DFT results

Q: What does SevenNet-0 (machine-learned potential) give for CaLi4P2 (R-3m)?
A: The formation energy is -0.83 eV per atom.

Task: estimate the MACE-MPA-0 (machine-learned potential) result for FePt2Ni (P4/mmm) (+0.5% uniaxial strain along [100]).
Answer: energy relative to the unstrained cell 0.212 meV/atom and uniaxial stress, positive in tension 0.963 GPa

Task: estimate the MACE-MPA-0 (machine-learned potential) result for tetragonal VNi6Si (P4/mmm) (uniaxially strained by +0.8% along [100]).
Answer: volume 11.0 Å³ per atom

Q: What does PBEsol give for TiNb4C4 (I4/m)?
A: The elastic constant C33 is 552.8 GPa, the elastic constant C44 is 132.4 GPa, the Poisson's ratio (Hill average) is 0.235, the longitudinal speed of sound in a polycrystal is 7.914 km/s, the transverse speed of sound in a polycrystal is 4.660 km/s and the elastic Debye temperature is 671.9 K.

Q: What does r2SCAN give for orthorhombic Ca2Cu2AsSb (Ama2)?
A: The energy relative to the P-6m2 order is -10.03 meV/atom.

Task: estimate the r2SCAN result for a two-dimensional crystal of ZrSnS2Se2 (both in-plane lattice constants changed by -0.5%) (remark: doubtful).
Answer: electron affinity 6.24 eV

Task: estimate the SevenNet-0 (machine-learned potential) result for orthorhombic BaMg5Ga2 (Immm).
Answer: lowest optical phonon at the zone centre (negative if imaginary) 54.18 cm⁻¹

Task: estimate the r2SCAN result for orthorhombic Nb3Ru5Cu4 (Pmmm).
Answer: density 10.37 g/cm³, mean distance to the nearest neighbour 2.629 Å, lattice constant a 3.879 Å, lattice constant b 3.984 Å, lattice constant c 10.76 Å and mean distance from the Cu site to its 12 nearest neighbours 2.701 Å

Task: estimate the r2SCAN+rVV10 result for rhombohedral AsN9 (R-3) (in the SbN9 lattice).
Answer: hole mass (harmonic mean over directions) 2.404 m_e

Q: What does LDA give for tetragonal MoZrTi2O8 (P422)?
A: The density of states within about 0.4 eV of the Fermi level is 0.308 states/eV per atom, the spin polarisation near the Fermi level is 12.27 % and the largest spin moment on one atom is 1.397 μB.

Task: estimate the PET-OMat-S (machine-learned potential) result for orthorhombic PbZn2SnTe4 (Pmmm).
Answer: formation energy -0.19 eV per atom

Q: What does PBEsol give for tetragonal CaCoRuGe2 (I-4m2) (uniaxially strained by +2.4% along [001])?
A: The density of states within about 0.2 eV of the Fermi level is 0.633 states/eV per atom, the energy relative to the unstrained cell is 3.345 meV/atom and the uniaxial stress, positive in tension is 2.635 GPa.

Task: estimate the r2SCAN-L result for hexagonal V4ZnC2As (P-6m2).
Answer: theoretical band gap 0.00 eV

Q: What does r2SCAN give for tetragonal BeHg4Se5 (I-4) (under biaxial strain of +1.6% in the (100) plane, other dimensions fixed)?
A: The mean distance to the nearest neighbour is 2.487 Å, the shortest distance from Be to its first shell of neighbours is 2.280 Å and the longest distance from Be to its first shell of neighbours is 2.286 Å.

Task: estimate the r2SCAN result for α-PbO2-type SnO2 (Pbcn) (-1.5% biaxial strain in the (100) plane).
Answer: mean electron effective mass 0.21 electron masses
When unstrained SnO2 (P42/mnm) is measured, the electron mass is 0.3 m_e (density-of-states).

Task: estimate the HSE06 result for tetragonal Ni4BPb (P4/mmm).
Answer: lowest optical phonon at the zone centre (negative if imaginary) 62.23 cm⁻¹